- Tl2BiP2S7 (C2/c): r²SCAN+rVV10 mean atoms-in-molecules (AIM) charge on Tl 0.69 e, mean atoms-in-molecules (AIM) charge on Bi 1.45 e, mean atoms-in-molecules (AIM) charge on P 1.50 e, mean atoms-in-molecules (AIM) charge on S -0.83 e
- Sc2HfZr4Ti (P4/mmm, no. 123): DFT-r2SCAN mean atoms-in-molecules (AIM) charge on Sc 1.16 e, mean atoms-in-molecules (AIM) charge on Hf -0.87 e, mean atoms-in-molecules (AIM) charge on Zr -0.28 e, mean atoms-in-molecules (AIM) charge on Ti -0.33 e
- thiospinel CuRh2S4: DFT-r2SCAN mean atoms-in-molecules (AIM) charge on Cu 0.61 e, mean atoms-in-molecules (AIM) charge on Rh 0.63 e, mean atoms-in-molecules (AIM) charge on S -0.47 e
- ErPt2Sn (P63/mmc): DFT-r2SCAN mean atoms-in-molecules (AIM) charge on Er 1.77 e, mean atoms-in-molecules (AIM) charge on Pt -1.21 e, mean atoms-in-molecules (AIM) charge on Sn 0.65 e
- Ba2Ag4AuZn3 (P-4m2, no. 115): DFT-r2SCAN mean atoms-in-molecules (AIM) charge on Ba 1.30 e, mean atoms-in-molecules (AIM) charge on Ag -0.48 e, mean atoms-in-molecules (AIM) charge on Au -0.71 e, mean atoms-in-molecules (AIM) charge on Zn 0.01 e
- LaPdSbO6 (P-31c, no. 163): DFT-r2SCAN mean atoms-in-molecules (AIM) charge on La 2.31 e, mean atoms-in-molecules (AIM) charge on Pd 1.53 e, mean atoms-in-molecules (AIM) charge on Sb 3.03 e, mean atoms-in-molecules (AIM) charge on O -1.14 e
- SrIn4Ga3 (P4/mmm, no. 123): DFT-r2SCAN mean atoms-in-molecules (AIM) charge on Sr 1.40 e, mean atoms-in-molecules (AIM) charge on In -0.04 e, mean atoms-in-molecules (AIM) charge on Ga -0.42 e
- Mn5Pd6Zn (Immm, no. 71): DFT-r2SCAN mean atoms-in-molecules (AIM) charge on Mn 0.80 e, mean atoms-in-molecules (AIM) charge on Pd -0.72 e, mean atoms-in-molecules (AIM) charge on Zn 0.35 e
- BaVS3 (Cc, no. 9): DFT-r2SCAN mean atoms-in-molecules (AIM) charge on Ba 1.55 e, mean atoms-in-molecules (AIM) charge on V 1.57 e, mean atoms-in-molecules (AIM) charge on S -1.04 e
- MgNi12Ga3 (P4/mmm, no. 123): DFT-r2SCAN mean atoms-in-molecules (AIM) charge on Mg 1.59 e, mean atoms-in-molecules (AIM) charge on Ni -0.25 e, mean atoms-in-molecules (AIM) charge on Ga 0.46 e
- La4AuAl3 (P4/mmm): DFT-r2SCAN mean atoms-in-molecules (AIM) charge on La 1.17 e, mean atoms-in-molecules (AIM) charge on Au -1.37 e, mean atoms-in-molecules (AIM) charge on Al -1.11 e
- C5H8N4OS (P21/c, no. 14): r²SCAN+rVV10 mean atoms-in-molecules (AIM) charge on C 0.57 e, mean atoms-in-molecules (AIM) charge on H 0.33 e, mean atoms-in-molecules (AIM) charge on O -1.27 e, mean atoms-in-molecules (AIM) charge on N -1.09 e, mean atoms-in-molecules (AIM) charge on S 0.18 e
- La7Pd17P12 (C2/m, no. 12): DFT-r2SCAN mean atoms-in-molecules (AIM) charge on La 1.64 e, mean atoms-in-molecules (AIM) charge on Pd -0.27 e, mean atoms-in-molecules (AIM) charge on P -0.58 e
- Sc6BS5 (C2/m): DFT-r2SCAN mean atoms-in-molecules (AIM) charge on Sc 1.66 e, mean atoms-in-molecules (AIM) charge on B -2.33 e, mean atoms-in-molecules (AIM) charge on S -1.52 e
- C10H16N2O4 (P21): r²SCAN+rVV10 mean atoms-in-molecules (AIM) charge on C 0.08 e, mean atoms-in-molecules (AIM) charge on H 0.15 e, mean atoms-in-molecules (AIM) charge on O -0.73 e, mean atoms-in-molecules (AIM) charge on N -0.12 e
- KAg2GeF8 (P-1, no. 2): DFT-r2SCAN mean atoms-in-molecules (AIM) charge on K 0.90 e, mean atoms-in-molecules (AIM) charge on Ag 1.05 e, mean atoms-in-molecules (AIM) charge on Ge 2.79 e, mean atoms-in-molecules (AIM) charge on F -0.72 e
- Ba4Sn3O10 (Cmce): DFT-r2SCAN mean atoms-in-molecules (AIM) charge on Ba 1.60 e, mean atoms-in-molecules (AIM) charge on Sn 2.46 e, mean atoms-in-molecules (AIM) charge on O -1.38 e
- In4SnBr6 (P4/mnc, no. 128): r²SCAN+rVV10 mean atoms-in-molecules (AIM) charge on In 0.72 e, mean atoms-in-molecules (AIM) charge on Sn 1.13 e, mean atoms-in-molecules (AIM) charge on Br -0.67 e
- La3Co2Zn9 (Immm, no. 71): DFT-r2SCAN mean atoms-in-molecules (AIM) charge on La 1.36 e, mean atoms-in-molecules (AIM) charge on Co -0.27 e, mean atoms-in-molecules (AIM) charge on Zn -0.39 e
- MgPaI6 (C2/m, no. 12): r²SCAN+rVV10 mean atoms-in-molecules (AIM) charge on Mg 1.68 e, mean atoms-in-molecules (AIM) charge on Pa 2.11 e, mean atoms-in-molecules (AIM) charge on I -0.63 e
- MnIO2 (R-3m): r²SCAN+U mean atoms-in-molecules (AIM) charge on Mn 1.64 e, mean atoms-in-molecules (AIM) charge on I 0.79 e, mean atoms-in-molecules (AIM) charge on O -1.21 e
- CeY3S6 (P21/m, no. 11): DFT-r2SCAN mean atoms-in-molecules (AIM) charge on Ce 1.91 e, mean atoms-in-molecules (AIM) charge on Y 2.04 e, mean atoms-in-molecules (AIM) charge on S -1.34 e
- La4O3N (Cmmm, no. 65): DFT-r2SCAN mean atoms-in-molecules (AIM) charge on La 1.58 e, mean atoms-in-molecules (AIM) charge on O -1.48 e, mean atoms-in-molecules (AIM) charge on N -1.88 e
- BaGaWO5 (C2/c, no. 15): r²SCAN+U mean atoms-in-molecules (AIM) charge on Ba 1.63 e, mean atoms-in-molecules (AIM) charge on Ga 1.93 e, mean atoms-in-molecules (AIM) charge on W 2.91 e, mean atoms-in-molecules (AIM) charge on O -1.29 e
- B1 AlN: DFT-r2SCAN mean atoms-in-molecules (AIM) charge on Al 2.54 e, mean atoms-in-molecules (AIM) charge on N -2.54 e
- WRh2Zn2 (Cmmm): DFT-r2SCAN mean atoms-in-molecules (AIM) charge on W 0.83 e, mean atoms-in-molecules (AIM) charge on Rh -0.63 e, mean atoms-in-molecules (AIM) charge on Zn 0.22 e
- Hg3TeS2 (Cc, no. 9): r²SCAN+rVV10 mean atoms-in-molecules (AIM) charge on Hg 0.45 e, mean atoms-in-molecules (AIM) charge on Te -0.16 e, mean atoms-in-molecules (AIM) charge on S -0.59 e
- ZnIn6Sn (C2/m, no. 12): DFT-r2SCAN mean atoms-in-molecules (AIM) charge on Zn -0.08 e, mean atoms-in-molecules (AIM) charge on In 0.04 e, mean atoms-in-molecules (AIM) charge on Sn -0.14 e
- Ag4NiTeO6 (P-1): r²SCAN+U mean atoms-in-molecules (AIM) charge on Ag 0.58 e, mean atoms-in-molecules (AIM) charge on Ni 1.35 e, mean atoms-in-molecules (AIM) charge on Te 3.36 e, mean atoms-in-molecules (AIM) charge on O -1.17 e
- YScRu (P-62m): DFT-r2SCAN mean atoms-in-molecules (AIM) charge on Y 1.47 e, mean atoms-in-molecules (AIM) charge on Sc 1.29 e, mean atoms-in-molecules (AIM) charge on Ru -2.76 e
- CoRuAl2 (P4/mmm, no. 123): DFT-r2SCAN mean atoms-in-molecules (AIM) charge on Co -1.71 e, mean atoms-in-molecules (AIM) charge on Ru -2.30 e, mean atoms-in-molecules (AIM) charge on Al 2.00 e
- K2NaInBr4 (P2/m): r²SCAN+rVV10 mean atoms-in-molecules (AIM) charge on K 0.83 e, mean atoms-in-molecules (AIM) charge on Na 0.89 e, mean atoms-in-molecules (AIM) charge on In 0.70 e, mean atoms-in-molecules (AIM) charge on Br -0.82 e